## gas-phase reaction TaF2Cl3 → TaF2Cl2 + Cl
a collision-limit estimate on CCSD(T)//PBE0-D3(BJ) results
remark: not checked against measurements
upper limit of log10 k∞ (k∞ in s⁻¹) at 200 °C: -24.9
upper limit of log10 k∞ (k∞ in s⁻¹) at 300 °C: -17.5
upper limit of log10 k∞ (k∞ in s⁻¹) at 400 °C: -12.2